DFT results

r2SCAN run on YTiB₄ (Cmmm) finished: magnetic moment = 0.08 μB per atom
r2SCAN+rVV10 run on Ag₂HgGeTeS₃ (P1) finished: magnetic moment = 0.00 μB per atom
HSEsol run on Ba₃Al₂As₄ (Pnma) finished: magnetic moment = 0.00 μB per atom
r2SCAN run on HfZr5C5 (C2/m) finished: magnetic moment = 0.00 μB per atom
r2SCAN run on Li2Cu5Zn5 (C2/m) finished: magnetic moment = 0.00 μB per atom
r2SCAN run on Ba₂Sn₃O₈ (P6₃mc) finished: magnetic moment = 0.00 μB per atom
r2SCAN run on Y₄PtCu₃ (Pmm2) finished: magnetic moment = 0.00 μB per atom
HSE06 run on ThTe2Cl2 (C2/m) finished: magnetic moment = 0.00 μB per atom
r2SCAN+rVV10 run on CuHgSI (Pna2₁) finished: magnetic moment = 0.00 μB per atom
r2SCAN run on Nb₅In (Cmmm) finished: magnetic moment = 0.00 μB per atom
r2SCAN run on Ta3Nb7 (C2/m) finished: magnetic moment = 0.00 μB per atom
r2SCAN+rVV10 run on NiRh₂Se₄ (C2/m) finished: magnetic moment = 0.00 μB per atom